Calculated properties

A substitutional Gd impurity at the Sc site in ScAl$_{7}$N$_{8}$ (space group Cm, #8) (an ordered alloy) was studied in HSE06, where its highest stable charge q equals 1 e and its minimum stable charge state equals 0.00 e.
The reaction H(surface) + HCl(g) → Cl(surface) + H2(g) on 4H-SiC(0001) surface with every top-layer Si capped by one H, after 6.1 H per nm² are exchanged for Cl (0.98 nm² cell) was studied in rev-vdW-DF2//r2SCAN+rVV10 (remark: r2SCAN+rVV10 missed its lab check on metals; on the hexagonally stacked one of this polytype's two terraces), where its mean energy change of the reaction on going from zero to this coverage equals -0.82 eV and its average ΔE of reaction over the coverage range from 3.1 per nm² to the present coverage equals -0.71 eV.
Within r2SCAN, a Zn atom (bonded to 4 O; 2.77 Å from the defect) at an O vacancy holding two H (charge 0; as two H on metals; the missing O was bonded to 4 Zn; nearest metals Zn at 1.8 Å, Zn at 2.1 Å, Zn at 2.4 Å, Zn at 2.8 Å and Ga at 3.4 Å) in amorphous In-Ga-Zn oxide (In:Ga:Zn = 1:3:6) (remark: not checked against measurements; a learned potential made the glass; with the core hole its sign may differ) is found to have a ΔE$_{B}$(Zn 1s, initial state) with respect to the pristine-film Zn average of 0.41 eV and an initial-state zinc 1s core-electron binding energy minus that of the same atom without the defect of 0.62 eV.
P on In's site near the interface of pseudomorphic In0.5Ga0.5As on InP(001) (3.8 Å into the InP from interface 1, at a site bonded to 4 P) was studied in HSE06 (remark: one site in one model), where its net spin polarization N↑ − N↓ in charge state 0 equals 0.00 μ_B, its d(P–P), shortest bond of the P atom, q = 0 equals 2.281 Å and its atomic charge of P in the intrinsic atomic orbital basis, charge state 0 equals 0.17 e.